[r2SCAN+rVV10 with HSE06 band edges] AsCa8I4P3 (R-3m, No. 166), Ca-site vacancy (VCa), 6c (0, 0, 0.27): zero-phonon line energy E_ZPL for capture of an electron by the defect with charge -1 = 1.17 eV, lattice relaxation energy for electron capture by the -1 charge state = 0.34 eV, mean phonon energy Eph for capture of an electron by the -1 charge state = 27 meV, lower-bound Huang-Rhys factor for capture of an electron by the defect with charge -1 = 12.5, classical barrier for nonradiative electron capture in the -1 charge state = 0.49 eV, peak photon energy emitted if electron capture by the -1 charge state is radiative = 0.82 eV
[r²SCAN] Ca2Ir2Si (001) surface (C2/c, No. 15), terminated by Si over Ca and, on the other side, terminated by Ca over Ir: mean E_surf = 1.45 J m-2, average isotropic surface stress (positive = tensile) = 1.9 N/m
[r2SCAN+rVV10] Ga7InSb8 (100) surface (F-43m, No. 216), terminated by a half layer of Ga over 4 Sb, from the bulk band edges: ionization potential (IP) = 4.4 eV
[HSE] STe4Zn5 (Imm2, No. 44), F-on-Te substitution (FTe), 4d position, fractional coordinates 0, 0.3, 0.29: charge-state transition level (+/-) referenced to the VBM = 1.28 eV, charge-state transition level (+/-) under the CBM = 0.69 eV
[r2SCAN with HSE06 band edges] ZnTiF6 (R-3), Ta on Ti's site (remark: further charges may be stable; Its formation energy is below zero at every Fermi level, so either the crystal takes up this defect in bulk, or a competing phase that would limit it isn't listed): ZPL position for hole capture by a center of charge 0 = 4.91 eV, reorganization energy for hole capture by the q = 0 defect = 1.14 eV, ⟨ħω⟩ (h⁺ capture, initial q = 0) = 66 meV, lower-bound Huang-Rhys factor for capture of a hole by the defect with charge 0 = 17.3, classical barrier for nonradiative hole capture in charge state 0 = 3.10 eV, Eem (radiative h⁺ capture, initial charge 0) = 3.76 eV
[HSE] C4N4PtZn (111) surface (P4_2/mcm, No. 132), terminated by a half layer of Pt over ZnCN, from the bulk band edges: ionization potential (IP) = 8.6 eV
[r2SCAN with HSE06 band edges] aragonite (CCaO3), native O interstitial (O_i): charge-state transition level (+/0) referenced to the VBM = 0.89 eV, charge-state transition level (+/0) under the CBM = 5.33 eV, charge-state transition level (0/2-) referenced to the VBM = 3.14 eV, charge-state transition level (0/2-) under the CBM = 3.08 eV
[r²SCAN] MgTaIr2 (I4/mmm), (101) surface, ending in half a plane of Mg over Ir: Mg surface-atom displacement along the outward normal, referenced to the slab center = 0.07 Å